According to r2SCAN, a neutral Cu interstitial in LaSc3O6 (space group R3) (40-atom cell, from the pure elements) has a ΔE_f of 4.53 eV.

According to PBEsol, Ru2RhCoAl4 (space group R3m) has a formation energy from the elements of -0.76 eV per atom.

At the MACE-MPA-0+D3(BJ) (machine-learned potential) level, neutral V_O (3-fold site) in LaYO3 (space group P3m1) (30-atom cell, chemical potentials of the pure elements) shows a ΔE_f of 5.94 eV.

According to HSE06, a (10-10)-oriented surface of HfOsAs (space group P-62m) (16.9 Å slab) has a theoretical band gap E_g of 0.00 eV. In the lab, bulk HfOsAs (C22 (Fe2P type), P-62m) shows a band gap of 0 eV (a metal, no gap).